Calculated properties

rhombohedral Co₃Cu₃Sn₂ (R3̄m, No. 166)
functional: PBE
magnetic moment per atom: 0.4 μB per atom